Computed values

Sn_In-F complex near the a-HfO₂/a-In₂O₃ interface, 6.6 Å into the amorphous In2O3 from interface 1 by HSE06 (remark: one site in one model; includes a wider rearrangement of the stack; not checked against measurements) → energy to release F to an interstitial site 5.8 Å into amorphous In₂O₃, Fermi level at the CBM of amorphous In₂O₃ -0.57 eV